Simulation summary

SrNb2O6 (Pmc21)
functional: r²SCAN
net magnetic moment μ: 0.00 μB/atom

CsRb2 (P63/mmc)
functional: r²SCAN
net magnetic moment μ: 0.00 μB/atom